{"compound": "amorphous SiO2 with 4.1 OH per nm²", "system": "reaction O-H* + InCp → O-In* + CpH (InCp = (cyclopentadienyl)indium) at a full inhibitor layer of (dimethylamino)trimethylsilane (bound by SiMe3(NMe2) + H* → SiC3H9* + C2H7N; 2.8 per nm²), less one molecule per cell,, 1.45 nm² cell", "method": "ωB97M-V//r2SCAN+rVV10", "remark": "not checked against measurements; one patch of a glass that a learned potential made; the slab has a lower form", "transition-state energy (relative to the separated reactants) [eV]": 0.47, "activation barrier (from the adsorbed state) [eV]": 1.13, "shift of the transition-state energy by the inhibitor (inhibited less uninhibited surface, each at its best site) [eV]": 0.32, "reaction energy (from the separated reactants to the adsorbed products) [eV]": -0.41, "reaction energy (from the separated reactants to the separated products) [eV]": 0.14}
{"compound": "dissociative electron attachment to gas-phase HfCl₄(OH₂) yielding Cl⁻ and HfCl₃(OH₂)", "method": "B2GP-PLYP-D3(BJ)//ωB97X-D3(BJ)", "remark": "not checked against measurements", "thermochemical threshold energy at 0 K [eV]": 1.68}